When monoclinic ordered Mg0.6Zn0.2Hg0.2S0.2Te0.8 (space group Cm) is calculated with HSE06, the hole mass (harmonic mean over directions) is 0.333 m_e.